Simulation summary

According to ωB97M-V/SMD//B3LYP-D4, hydrolytic cleavage of the aluminum–oxygen bond of the Al2O3 model compound Al(OH)F(H2O)-OAl(OH)2(H2O) by H3O⁺ in aqueous acid (microsolvated by 3 additional H2O, c(etchant) = 1 mol/L, bond hydrolysis) (remark: this method missed its lab check; includes the metal's uptake of water; the metal may hold too few waters; forms with a further bridge, which can be much lower, were left out) has a product-complex free energy at 25 °C, referenced to the free reactants of -40.8 kJ mol⁻¹.

At the r2SCAN+rVV10//rev-vdW-DF2 level, the reaction SiIOCH(CH3)2* → CH3CH(CH3)O* + SiI* on Si/Ti-terminated C54-TiSi2(131) (axes a < b < c) (remark: not checked against measurements) shows a reaction energy with each species adsorbed separately of -0.18 eV.

At the rev-vdW-DF2 level, the reaction Al(iPr-amd)(CH3)* → Al(CH3)* + iPr-amd* on Al-terminated NiAl(100) (iPr-amd: N,N'-diisopropylacetamidinate) (remark: this method missed its lab check; DFT didn't follow the whole path) shows an ETS − EIS, with the adsorbed reactant as initial state of 0.94 eV.

According to r2SCAN+rVV10, one Cd atom on free-standing monolayer 1H-MoTe2 with one Mo vacancy (remark: not checked against measurements; assumes that the spin changes freely) has an energy barrier for passing through the monolayer from its lowest-energy site of 1.62 eV.

According to LAK on r2SCAN geometries, an O atom (bonded to 3 In and 1 Ga; 2.96 Å from the defect) at an O vacancy (charge 0; the missing O was bonded to 2 In and 1 Ga; nearest metals In at 1.3 Å, In at 1.9 Å, Ga at 2.6 Å, Zn at 3.1 Å and In at 3.9 Å) in non-crystalline In–Ga–Zn oxide with [In]:[Ga]:[Zn] = 4:1:1 (remark: such values missed their lab check; a learned potential made the glass) has a ¹⁷O quadrupole coupling constant (C_Q) of 3.71 MHz.

At the optB88-vdW//rev-vdW-DF2 level, the reaction Rh(Cp)* + H* → Rh* + CpH* on Rh(100) (remark: the same calculation in rev-vdW-DF2 missed its lab check; only an estimate, as no saddle converged) shows a transition-state energy relative to the separately adsorbed reactants of 1.60 eV.

At the r2SCAN+rVV10 level, the etch step (*Si)CH3 + *Si-H → *Si-*Si + CH4(g) (CH4 leaving, with a neighbour's H; once the site has reacted with 2 H2) on 4H-SiC(000-1), with one H on each top C atom (0.98 nm² cell) (remark: may include the relief of strain in an etched pit; on the hexagonally stacked one of this polytype's two terraces; other bonds change too) shows a calculated thin-slab band gap including surface states after the reaction step and removal of any gaseous product of 2.48 eV.

At the rev-vdW-DF2//r2SCAN+rVV10 level, an originally bare rutile-type GeO2(110) slab with 3.7 O nm⁻² removed and 2 Cl added in place of each (1.07 nm² supercell) (remark: sensitive to the slab's thickness) shows a surface-modification-induced change in vacuum level relative to the electrostatic potential at the slab center of -0.03 eV.

According to transition-state theory on r2SCAN+rVV10, the reaction BCl3(g) → BCl2* + Cl* (dissociative adsorption) at the two atoms of the upper terrace's last dimer (bare Si and bare Si) on otherwise H-covered Si(001)-2×1 with rebonded SB steps (4.73 nm² cell) (remark: this method missed its lab check on barriers; a bare dimer is flat rather than buckled in some state; a barrierless path may exist) has a log10 of the reaction rate per free site in s⁻¹ from the gas at 1 Torr and 400 °C of 3.9, a log10 of the reaction rate per free site in s⁻¹ from the gas at 1 Torr and 600 °C of 3.6, a log10 of the reaction rate per free site in s⁻¹ from the gas at 1 Torr and 800 °C of 3.5 and a log10 of the reaction rate per free site in s⁻¹ from the gas at 1 Torr and 1000 °C of 3.4.

At the HSE06 on r2SCAN geometries level, an O atom (bonded to 3 In and 1 Ga; to 2 In and 1 Ga without the defect; 3.05 Å from the defect) at an O vacancy with one H 3.4 Å away (charge -1; as H on metal; the missing O was bonded to 3 In and 1 Ga; the metals nearest to the vacant site are In at 1.5 Å, In at 2.0 Å, Ga at 2.2 Å, In at 3.3 Å and Ga at 3.6 Å) in amorphous oxide of In and Ga in the atomic ratio 1:1 (remark: such values missed their lab check; a learned potential made the glass; metals trap two of the electrons, and in HSE06 such forms are almost never as stable as charge +1) shows a ¹⁷O quadrupole coupling constant (C_Q) of -2.18 MHz.

At the RPBE//rev-vdW-DF2 level, AlHF on the Al/Ru-terminated (110) surface of RuAl (remark: the same calculation in rev-vdW-DF2 missed its lab check) shows a formation energy using bulk aluminum and the gas-phase HF molecule as references of -3.11 eV.

At the binary-encounter-Bethe (BEB) theory on Hartree-Fock orbitals with an ωB97M-V threshold level, gaseous InS (name: indium monosulfide) (remark: this method missed its lab check) shows a σ_max (total electron-impact ionization) of 8.79 Å².

At the rev-vdW-DF2 level, an ordered monolayer of the alkene C6H12 (Ge-H* + R-CH=CH2 → Ge-CH2CH2R*, R = butyl) on H-terminated Ge(111) (one H per surface Ge atom) (remark: not checked against measurements; a small difference, which magnifies errors) shows a ΔE per added molecule (3.61 → 4.81 molecules/nm², ΔE < 0 favorable) of -1.6 eV.

At the r2SCAN level, the recoil ejection of HfCl from the surface of hydroxylated monoclinic HfO2(001), with 7.6 bridging OH per nm², then modified (OH replaced by Cl: 0.9 per nm²) (outward-normal kick to the whole HfCl group incl. shared ligands, 5 Hf-O and 1 Cl-Hf bonds to the surface, Hf 1.80 Å below the highest atom, 1.06 nm² cell, 0 K) (remark: not checked against measurements) shows a rigid separation energy of neutral HfCl from the surface (no atoms relaxed) of 20.12 eV.

At the LAK on r2SCAN geometries level, an O atom (bonded to 2 In and 2 Ga; to 1 In and 2 Ga without the defect; 3.05 Å from the defect) at an O vacancy (charge +2; the missing O was bonded to 1 In and 2 Zn; nearest metals Zn at 2.0 Å, Zn at 2.4 Å, In at 2.7 Å, Ga at 3.1 Å and Ga at 3.5 Å) in non-crystalline In–Ga–Zn oxide with [In]:[Ga]:[Zn] = 1:1:2 (remark: such values missed their lab check; a learned potential made the glass) shows a ¹⁷O quadrupole coupling constant (C_Q) of -3.39 MHz.

At the rev-vdW-DF2 level, the reaction MoCl5* → MoCl4* + Cl* on Mo(110) precovered with 5.3 CO per nm² (1.12 nm² cell) shows a r(Mo···Cl) of the scissile bond in the transition structure of 2.82 angstrom, an imaginary frequency of the transition state (magnitude, rigid slab) of 9 cm-1, a net atomic Bader charges summed over the adsorbate in the transition state of -1.54 e and an E_ZPE(TS) − E_ZPE(IS) of 0.00 eV.

According to RPBE on rescaled r2SCAN geometries, the substitutional-interstitial Mo-C pair (Mo on the Ru site) in Ru [P6_3/mmc] (cell with 96 lattice sites, defect–defect distance 3.60 Å, 2 bridging host atoms, C 6-fold coordinated to Ru) (remark: not checked against measurements) has a binding energy (positive for attraction) of 0.037 eV.

At the rev-vdW-DF2 level, Re_5 on a bare (110)-oriented rutile TiO2 substrate (most stable structure located, not reacted with the substrate) (remark: the same calculation in r2SCAN+rVV10 missed its lab check; depends on the slab's thickness) shows a per-atom energy with the bulk metal as zero of 2.64 eV, a per-atom atomization energy of the supported cluster, to free atoms and the bare surface of 5.45 eV and an energy required to break up into separate 3- and 2-atom clusters on the surface of 3.16 eV.

According to optB88-vdW on rev-vdW-DF2 geometries, an ordered monolayer of the phosphonic acid C12H27O3P (R-PO(OH)2 → RPO3H* + H*, R = dodecyl, H* on a surface anion) on bare tetragonal SrTiO3(001), SrO-ended (remark: not checked against measurements; a small difference, which magnifies errors; at one density or more, protons moved, so the layer isn't quite the equation's product; at one density or more, includes a rearrangement of the surface) has a ΔE per added molecule (2.20 → 3.30 molecules/nm², ΔE < 0 favorable) of -4.5 eV and a ΔE per added molecule (3.30 → 4.95 molecules/nm², ΔE < 0 favorable) of -3.5 eV.

According to r2SCAN+rVV10, a free-standing (001) film of 6 cation layers cut from tetragonal (P42/nmc) Hf0.5Zr0.5O2 (indexed on a 3.6 × 3.6 × 5.2 Å cell, Hf and Zr in alternate planes, with 1 × (O replaced by 2 Cl) on each face per 26 Å² cell) (remark: not checked against measurements; it may have no barrier to the lower form; only metastable) has an average metal–oxygen bond distance for surface O bonded to 2 cations of 1.88 angstrom and a mean Bader charge qB of μ_2-O at the surface of -1.12 e.

At the HISS + transition-state theory with r2SCAN prefactors level, interstitial O in amorphous InGaZnO4 (mean over sites) (remark: a learned potential made the glass; not checked against measurements; it may sooner change its charge at most sites; a lower hop is often missed) shows a lg of the lowest-barrier O-O bond exchange rate to another O pair in s⁻¹, charge 0, at 100 °C of -9.2, a lg of the lowest-barrier O-O bond exchange rate to another O pair in s⁻¹, charge 0, at 250 °C of -2.9 and a lg of the lowest-barrier O-O bond exchange rate to another O pair in s⁻¹, charge 0, at 400 °C of 0.6.

According to HSE06 ΔSCF on r2SCAN geometries, a Ga atom (with a share of the trapped electrons; neighbours O at 1.95, 2.01 and 2.14 Å; nearest metal Zn at 2.51 Å; 1.68 Å from the defect) at an O vacancy (charge 0; the missing O was bonded to 1 In, 1 Ga and 1 Zn; nearest metals Ga at 1.7 Å, Zn at 1.7 Å, In at 2.9 Å, Ga at 3.1 Å and Ga at 3.2 Å) in non-crystalline In–Ga–Zn oxide with [In]:[Ga]:[Zn] = 1:2:1 (remark: not checked against measurements; a learned potential made the glass; includes a lasting rearrangement of the glass) has a ΔBE(Ga 2p) relative to the Ga mean in the defect-free film of -0.12 eV.

At the PBEsol on HSE06 geometries level, the (O_{N}–Si_{B}) defect complex in BN [F-43m] (charge +1, spin 1/2, about Cs symmetry, nucleus: Si with 1 O at 1.66 Å and 3 N at 1.69 to 1.75 Å, part of the defect, 2.54 Å from the atom with the most spin) (remark: this charge is never the stable one; the isotropic part lacks core polarization) shows an isotropic hyperfine constant a(²⁹Si) of -117 MHz and an anisotropic ²⁹Si hyperfine constant b (A∥ = a + 2b) of -18.0 MHz.

At the HSE06 level, He_{i} in zinc-blende InP (in the most stable geometry along its diffusion pathway) (remark: a rival form or path lies close; the same calculation in r2SCAN missed its lab check) shows a principal value of the isotropic elastic dipole tensor, P, for q = 0 (positive = expansive) of 1.7 eV.

At the r2SCAN+rVV10 level, a bilayer of GaSe-type GaInTe2 (Te-Ga-In-Te from the bottom) in AbbA BccB stacking (sites lettered from the bottom, anions in capitals) shows a perpendicular distance between facing atomic planes of neighbouring layers of 3.439 angstrom, an interlayer shear mode of rigid layers of 12.1 cm-1 and a layer-breathing mode (LBM) frequency for rigid layers of 20.1 cm-1.

At the LAK on r2SCAN geometries level, an H atom (of a hydroxyl; nearest O at 0.968 and 2.49 Å; its O has Ga at 1.89 Å (which has 4 O), Zn at 2.07 Å (4 O)) at interstitial H (charge -1; as a hydroxyl; nearest metals Ga at 2.4 Å, Zn at 2.6 Å, Zn at 2.7 Å, Zn at 3.1 Å and Ga at 3.2 Å) in amorphous Ga-Zn oxide (Ga:Zn = 2:1) (remark: such values missed their lab check, which had only other elements; a learned potential made the glass; metals trap two of the electrons) shows a NQCC C_Q for ²H of 0.294 MHz and an asymmetry ηQ of the quadrupole coupling tensor of 0.04.

At the HSE06 level, the (Si_{Y}–O_{i}) defect complex in bixbyite Y2O3 (energetically preferred configuration in each charge state) (remark: not checked against measurements) shows a transition level ε(+/−) measured from the VBM of 1.81 eV, a pressure coefficient of ε(+1/-1) − EV of 23 meV/GPa and a pressure coefficient of the depth of the (+1/-1) charge transition level below the conduction band edge of 6 meV/GPa.

At the rev-vdW-DF2 level, an ordered monolayer of the phosphonic acid C12H11O3P (R-PO(OH)2 → RPO3H* + H*, R = biphenyl-4-yl, H* on a surface anion) on clean (10-10) facet of GaN (2.43 × 10¹⁴ molecules/cm², 2 per cell) (remark: not checked against measurements; protons moved, so the layer isn't quite the equation's product) shows an average reaction energy per adsorbate (uncoated surface and gas as reference, negative = favourable) of -5.52 eV and a grafting energy per unit area from the vapour onto the ungrafted surface (negative = favourable) of -13.4 eV/nm².

At the PBEsol ΔSCF on r2SCAN+rVV10 geometries level, an S atom (in F4S, which has no bond to the surface; bonded to 4 F) of reacted SF6 (split into F4S (with no bond to the surface) and 2 × F (on Ti)) on fully NH-covered TiN(111), with NH on the N sites that continue the bulk lattice (coverage = 1.08/nm2) (remark: its lab check passed, but had no case like this; an idealized termination; other products may be lower; a charge-transfer final state, so the main line may lie higher) shows a binding energy of the S 2p3/2 photoemission line (zero at the Fermi level, calibrated using one measured line) of 168.19 eV.

At the HSE06 level, Sb_{Ga} in cubic GaSb (energetically preferred configuration in each charge state) (remark: not checked against measurements) shows an ε(+2/+1) − E_VBM at ΔV/V = -1.5% (hydrostatic) of 0.356 eV, an ε(+2/+1) − E_VBM at ΔV/V = +1.5% (hydrostatic) of 0.345 eV, a thermodynamic transition level ε(+2/+1) relative to the valence band maximum under -2% biaxial strain in the (001) plane of 0.268 eV, a thermodynamic transition level ε(+2/+1) relative to the valence band maximum under +2% biaxial strain in the (001) plane of 0.194 eV, a defect level E(+2/+1) − Ev, uniaxially stressed along [110] to -1% strain of 0.288 eV and a defect level E(+2/+1) − Ev, uniaxially stressed along [110] to +1% strain of 0.310 eV.

According to HSE06 on r2SCAN geometries, an In atom (neighbours O at 2.05, 2.11, 2.14, 2.22 and 2.23 Å; nearest metal In at 3.22 Å; 2.34 Å from the defect) at an O vacancy (charge +2; the missing O was bonded to 4 In; nearest metals In at 2.2 Å, In at 2.3 Å, In at 2.3 Å, In at 2.5 Å and In at 3.6 Å) in amorphous oxide of In and Ga in the atomic ratio 2:1 (remark: such values missed their lab check, which had only other elements; a learned potential made the glass; the sign means little, as η is near 1) has a ¹¹⁵In C_Q of -312 MHz and an asymmetry ηQ of the quadrupole coupling tensor of 0.96.

At the optB88-vdW//rev-vdW-DF2 level, OCHCC(O)O on Ir(100) (remark: the same calculation in rev-vdW-DF2 missed its lab check) shows a reaction energy to form it from the gases H2O, CH4 and H2 of 3.55 eV.